First-principles data

compound & space group & system & method & remark & result \\
\hline
amorphous In-Ga oxide (In:Ga = 1:1) & - & O atom (bonded to 3 In and 1 Ga; 3.66 Å from the defect) at an O vacancy holding one H (charge -1; as H on metal; the missing O was bonded to 3 In and 1 Ga; nearest metals In at 1.6 Å, Ga at 1.7 Å, In at 2.4 Å, In at 2.4 Å and Ga at 3.6 Å) & LAK on r2SCAN geometries & such values missed their lab check; a learned potential made the glass; metals trap two of the electrons, and in HSE06 such forms are almost never as stable as charge +1 & C_Q (e²qQ/h) of ¹⁷O 2.22 MHz \\
amorphous In-Ga-Zn oxide (In:Ga:Zn = 3:1:1) & - & In atom (with a share of the trapped electrons; neighbours O at 2.15, 2.18, 2.24 and 2.26 Å; nearest metal Zn at 2.68 Å; 3.42 Å from the defect) at interstitial H (charge -1; as a hydroxyl; nearest metals In at 2.3 Å, Zn at 2.3 Å, Zn at 2.6 Å, In at 2.7 Å and In at 2.8 Å) & LAK ΔSCF on r2SCAN geometries & not checked against measurements; a learned potential made the glass; it may ionize in a larger cell; metals trap two of the electrons, and in HSE06 such forms are almost never as stable as charge +1; without the cell's charged background, about 0.2 eV higher per unit of positive charge & In 3d chemical shift in binding energy, referenced to the average of all In sites in the defect-free film -0.48 eV \\
monoclinic-phase HfO2(010) capacitor with Mo(110) electrodes and 5.6 excess O atoms per nm² & - & interstitial H (4.1 Å into the monoclinic HfO2(010) from the electrode's outer plane; nearest its centre are H at 0.0 Å, Hf at 2.1 Å and Hf at 2.2 Å) in a stack & PBEsol on r2SCAN geometries & atoms' shifts narrowly missed their lab check; one small model of the interface; includes a wider rearrangement of the stack; atoms move off their sites & defect-induced initial-state ΔEB(Hf 4f) for one atom at a distance of 2.1 Å from the defect center 0.15 eV; change in Hf 4f binding energy on introducing the defect (initial-state model, single atom, lower in value of 2 kinds of site 2.2 Å from the defect centre) -0.54 eV; defect-induced Hf 4f core-level binding energy shift (initial-state approximation, single atom at 2.2 Å from the defect centre, higher-valued of 2 groups there) 0.08 eV; defect-induced initial-state ΔEB(O 1s) for one atom at a distance of 2.4 Å from the defect center 0.26 eV; change in O 1s binding energy on introducing the defect (initial-state model, single atom, lower in value of 2 kinds of site 2.5 Å from the defect centre) -0.35 eV; defect-induced O 1s core-level binding energy shift (initial-state approximation, single atom at 2.5 Å from the defect centre, higher-valued of 2 groups there) 0.01 eV \\
amorphous In-Ga oxide (In:Ga = 1:2) & - & O atom (bonded to 2 In and 1 Ga; 3.34 Å from the defect) at an O vacancy (charge 0; the missing O was bonded to 2 In and 2 Ga; nearest metals Ga at 1.5 Å, In at 1.8 Å, In at 2.2 Å, Ga at 2.5 Å and Ga at 3.7 Å) & DFT-r2SCAN & not checked against measurements; a learned potential made the glass; with the core hole its sign may differ & ΔEB(O 1s, initial state) with respect to the pristine-film O average 0.09 eV; initial-state oxygen 1s core-electron binding energy minus that of the same atom without the defect -0.26 eV \\
pristine (111) facet of Au & - & ordered monolayer of the sulfonic acid C18H38O3S (R-SO3H → RSO3* + ½ H2, R = octadecyl) & optB88-vdW on rev-vdW-DF2 geometries & not checked against measurements; without the herringbone reconstruction; a small difference, which magnifies errors & incremental reaction energy per added molecule (3.43 → 3.92 nm⁻², negative if exothermic) -2.3 eV; incremental reaction energy per added molecule (3.92 → 4.58 nm⁻², negative if exothermic) -3.0 eV \\
*H2O → *OH + *H on CO*-precovered Mo(110), 12.5 CO* nm⁻² & - & periodic surface cell of 1.12 square nanometres & harmonic transition-state theory on r2SCAN+rVV10//rev-vdW-DF2 & the same calculation in rev-vdW-DF2 missed its lab check on clean surfaces' barriers; any barrier to entering the layer is left out & log10(sr) at 300 °C, with sr the reactive sticking coefficient without blocking by the layer -0.6 \\
monoclinic HfO2 & - & N-vacancy pair (N_{O}–V_{O}), O sites with 3 Hf ligands, mean bond length 2.08 Å, and 3 Hf ligands, mean bond length 2.08 Å, net spin moment 1 μB when the charge is +2 and 0 μB when it is +1, metastable geometry at charge +1 & DFT-HSE06 & one charge is never the lowest (negative U); such barriers missed their lab check, and real ones can be far lower & classical barrier to electron trapping by the defect in charge state +2, from configuration-coordinate curves 1.60 eV; Marcus barrier for conduction-band electron capture by the +2 charge state 1.48 eV \\
3-atom Nb cluster on bare NiSi(010), in the setting Pnma, whose b is the shortest axis & - & lowest-energy structure found, surface reactions included & r2SCAN+rVV10 & this method missed its lab check; may include a change of the surface itself; it reacts with the surface, and a lower structure may well be missing; the thin slab distorts; the surface is metastable, as it has a lower form & binding energy per atom relative to isolated adatoms (positive = bound) 0.39 eV; E_form per atom (vs. bulk metal) -0.23 eV; energy released per atom on forming the adsorbed cluster from free gas-phase atoms (positive if exothermic) 6.99 eV \\
reaction ZrF* + H* → Zr* + HF* on Al-terminated D023-ZrAl3(110) & - & - & harmonic transition-state theory on RPBE//rev-vdW-DF2 & the saddle is only one stage's, and another may be higher; DFT didn't follow the whole path & log10 of the forward rate coefficient in s⁻¹ per surface site at 200 °C, for unit coverages of the reactants -14.9; log10 of the forward rate coefficient in s⁻¹ per surface site at 300 °C, for unit coverages of the reactants -10.0; log10 of the forward rate coefficient in s⁻¹ per surface site at 400 °C, for unit coverages of the reactants -6.6; log10 of the reverse rate constant in s⁻¹ at 300 °C, per site at unit coverages 12.6 \\
elementary step HCHO* → CH2* + O* on the Al/Cu-terminated θ-CuAl2(101) surface & - & - & rev-vdW-DF2 & not checked against measurements & surface reaction energy ΔE, each adsorbate in its own cell -1.31 eV \\
pristine (0001) facet of Re & - & ordered monolayer of the carboxylic acid C9H18O2 (R-COOH → RCOO* + ½ H2, R = octyl), 3.81 molecules/nm², 1 per cell & rev-vdW-DF2 & this kind of calculation missed its lab check; such changes were mostly too negative & ΔΦ -1.66 eV \\
orthorhombic titanium silicide (TiSi2) & #70 & platinum atoms randomly occupying titanium lattice sites, defect-to-lattice-site ratio 11.9:100, corresponding to 36% of the titanium positions & LDA on PBEsol geometries & many defects may have changed form on relaxing; a cell changed shape, which a film might not allow & DOS at EF 0.35 states/(eV atom) \\
the aqueous oxidation of the In-As bond of In(OH)2(H2O)-AsH2 (a cluster model of InAs) by H2O2 & - & 6 further explicit waters, etchant at 1 mol/L, multistep oxidation & LC-ωPBE-D3(BJ)/SMD//B3LYP-D4 & this method missed its lab check; the change with temperature is unreliable; the metal has fewer neighbors than in many solids, so may react far more easily than its film; the metal may hold too few waters; ωB97M-V's barriers on metals are below measured ones & log10 of the per-bond transition state theory rate in s⁻¹ at 80 °C in 1 M etchant -9.9 \\
(10-10) surface of AlN with one NH2 group bound to each outermost aluminum atom and one hydrogen atom to each outermost nitrogen atom & - & C atom (in C5H7O2, which has no bond to the surface; bonded to 3 H and C; one of 2 alike) of reacted acetylacetone (enol) (split into C5H7O2 (with no bond to the surface) and H (on N)), at a coverage of 1.08/nm² & PBEsol ΔSCF on r2SCAN+rVV10 geometries & its lab check passed, but had no case like this; other products may be lower & binding energy Eb of the carbon 1s level with respect to the vacuum level of the surface without adsorbates (calibrated to one measured line) 289.22 eV \\
β-Ga2O3 & C2/m & C on O's site next to a vacancy of O, on the O site with 3 Ga neighbours at a mean 1.91 Å and the O site with 4 Ga neighbours at a mean 2.01 Å, net spin 1 μB at charge +1 and 0 μB at charge 0, in a metastable form at charge +1 & DFT-r2SCAN & one charge is never the lowest (negative U); such values missed their lab check & E_rel (q = +1, from the q = 0 geometry) 1.04 eV; Huang-Rhys parameter for charge state +1, from the relaxed geometry of charge state 0 28; effective harmonic phonon energy of the q = +1 potential energy curve in the +1/0 configuration coordinate diagram 30 meV; E_rel (q = 0, from the q = +1 geometry) 1.21 eV; Huang-Rhys parameter for charge state 0, from the relaxed geometry of charge state +1 28; effective harmonic phonon energy of the q = 0 potential energy curve in the +1/0 configuration coordinate diagram 37 meV \\
the reaction SiH3CH3* → SiH2CH3* + H* on Si-terminated TaSi2(10-12) precovered with 7.9 CH3O per nm² & - & 1.53 nm² cell & harmonic transition-state theory on rev-vdW-DF2 & this method missed its lab check on clean surfaces' barriers; the layer has a lower arrangement that the search missed; the surface itself rearranges; counts from the reactant's rearranged layer; the top may be too high, as its layer is in a higher form than the reactant's; the search may have missed a lower arrangement of the layer; may include a further rebuilding of the surface; the barrier may be far too high, as the top wasn't joined to the reactant; any barrier to entering the layer is left out; no saddle, as the path falls straight to the products & log10(sr) at 300 °C, with sr the reactive sticking coefficient without blocking by the layer -6.1 \\